Simulation summary

elementary step MoO2I2* → MoOI2* + O* on CH3-covered Mo(321) with 7.2 preadsorbed CH3 per nm², surface cell area 1.11 nm²
functional: optB88-vdW//rev-vdW-DF2
remark: the same calculation in rev-vdW-DF2 missed its lab check on clean surfaces' barriers; the layer rearranges into a higher form than its reference, and a lower one may exist; the saddle has no imaginary mode on a rigid slab; the search may have missed a lower arrangement of the layer
energy barrier for the surface reaction from the adsorbed initial state: 0.58 eV

reaction H2* → 2 H* on Ir(211) precovered with 2.2 hfac per nm², 1.82 nm² cell, hfac: hexafluoroacetylacetonate
functional: r2SCAN+rVV10//rev-vdW-DF2
remark: the same calculation in rev-vdW-DF2 missed its lab check on clean surfaces' barriers; it may split as it lands; the saddle is mainly another motion than the bond's breaking
energy barrier for the surface reaction from the adsorbed initial state: 0.02 eV

the reaction CH3OH* → CH3O* + H* on Rh(111) precovered with 1.3 hfac per nm², 1.57 nm² cell, hfac: hexafluoroacetylacetonate
functional: rev-vdW-DF2
remark: this method missed its lab check on clean surfaces' barriers; the barrier may be too high, as the path starts above the reactants' lowest state
energy barrier for the surface reaction from the adsorbed initial state: 1.28 eV
E_a of the reverse step, with the products adsorbed apart as the reference: 1.13 eV

reaction N2H4* → 2 NH2* on Ru(10-15) precovered with 2.4 Me-amd per nm², 1.69 nm² cell, Me-amd: N,N'-dimethylacetamidinate
functional: RPBE//rev-vdW-DF2
energy barrier for the surface reaction from the adsorbed initial state: 0.40 eV
E_a of the reverse step, with the products adsorbed apart as the reference: 1.90 eV